r²SCAN, for the best-conducting or the mean polarisation gives intermetallic LiRuAl2 [Fm-3m] an Epl of the lowest plasmon mode (best-conducting or average polarization) of 3.82 eV.

r²SCAN, for the best-conducting or the mean polarisation gives MgPd4In3 [Im-3m] an Epl of the lowest plasmon mode (best-conducting or average polarization) of 11.61 eV.

r²SCAN, for the best-conducting or the mean polarisation predicts that intermetallic Ca2AuIn [P4/mmm] has an Epl of the lowest plasmon mode (best-conducting or average polarization) of 11.04 eV.

PBEsol, for the best-conducting or the mean polarisation gives intermetallic SrAu2Zn3 [P6/mmm] (wavelength: 633, thickness: 10) an Epl of the lowest plasmon mode (best-conducting or average polarization) of 8.50 eV.

r²SCAN, for the best-conducting or the mean polarisation gives LiBa2AgPo4 [P-4m2] an Epl of the lowest plasmon mode (best-conducting or average polarization) of 1.81 eV.

r²SCAN+rVV10, for the best-conducting or the mean polarisation gives scandium platinum silicide (ScPt2Si) [Cmcm] an Epl of the lowest plasmon mode (best-conducting or average polarization) of 18.23 eV.

r²SCAN, for the best-conducting or the mean polarisation gives intermetallic Li2BaBi2 [I4/mmm] (wavelength: 633, thickness: 10) an Epl of the lowest plasmon mode (best-conducting or average polarization) of 2.02 eV.

r²SCAN, for the best-conducting or the mean polarisation gives intermetallic Li3CuZn5 [P-3m1] an Epl of the lowest plasmon mode (best-conducting or average polarization) of 11.89 eV.

r²SCAN+rVV10, for the best-conducting or the mean polarisation gives lutetium mercury nitride (Lu5Hg2N5) [I4/mmm] an Epl of the lowest plasmon mode (best-conducting or average polarization) of 0.65 eV.

r²SCAN, for the best-conducting or the mean polarisation gives intermetallic CaMg4Pd [Cmcm] an Epl of the lowest plasmon mode (best-conducting or average polarization) of 10.49 eV.

PBE, for the best-conducting or the mean polarisation predicts that potassium copper phosphide (KCu4P2) [R-3m] (wavelength: 633, thickness: 10) has an Epl of the lowest plasmon mode (best-conducting or average polarization) of 1.33 eV.

r²SCAN, for the best-conducting or the mean polarisation predicts that intermetallic TiReMn [P-3m1] (remark: above a zero of ε1 at 0.55 eV that is too damped to count) has an Epl of the lowest plasmon mode (best-conducting or average polarization) of 10.61 eV.

PBEsol, for the best-conducting or the mean polarisation predicts that lead actinium thorium oxide (PbAc2Th2O6) [I4/mmm] (wavelength: 633, thickness: 200) has an Epl of the lowest plasmon mode (best-conducting or average polarization) of 1.52 eV.

r²SCAN, for the best-conducting or the mean polarisation predicts that intermetallic Y2PdPt [Fm-3m] has an Epl of the lowest plasmon mode (best-conducting or average polarization) of 10.64 eV.

r²SCAN, for the best-conducting or the mean polarisation predicts that intermetallic Li3Sn [P3m1] (remark: above a zero of ε1 at 1.23 eV that is too damped to count) has an Epl of the lowest plasmon mode (best-conducting or average polarization) of 12.05 eV.

r²SCAN, for the best-conducting or the mean polarisation predicts that intermetallic CaIn [Pm-3m] has an Epl of the lowest plasmon mode (best-conducting or average polarization) of 10.64 eV.

r²SCAN, for the best-conducting or the mean polarisation gives Sc3CoC4 [Immm] an Epl of the lowest plasmon mode (best-conducting or average polarization) of 21.83 eV.

r²SCAN+rVV10, for the best-conducting or the mean polarisation predicts that Na2InSn [P-6m2] has an Epl of the lowest plasmon mode (best-conducting or average polarization) of 10.64 eV.

r²SCAN, for the best-conducting or the mean polarisation gives SrCu2As2 [I4/mmm] an Epl of the lowest plasmon mode (best-conducting or average polarization) of 2.94 eV.

r²SCAN+rVV10, for the best-conducting or the mean polarisation gives intermetallic Mg2PdIn2 [I4/mmm] an Epl of the lowest plasmon mode (best-conducting or average polarization) of 11.96 eV.

r²SCAN, for the best-conducting or the mean polarisation gives AuSb7Te [P3m1] an Epl of the lowest plasmon mode (best-conducting or average polarization) of 16.02 eV.

r²SCAN+rVV10, for the best-conducting or the mean polarisation gives ThHSe [P4/nmm] (remark: above a zero of ε1 at 1.81 eV that is too damped to count) an Epl of the lowest plasmon mode (best-conducting or average polarization) of 16.86 eV.

r²SCAN, for the best-conducting or the mean polarisation gives Y3GeC [Pm-3m] (remark: above a zero of ε1 at 0.66 eV that is too damped to count) an Epl of the lowest plasmon mode (best-conducting or average polarization) of 10.47 eV.

PBEsol, for the best-conducting or the mean polarisation predicts that barium germanide (BaGe3) [Pm-3m] (wavelength: 800, thickness: 10) has an Epl of the lowest plasmon mode (best-conducting or average polarization) of 14.41 eV.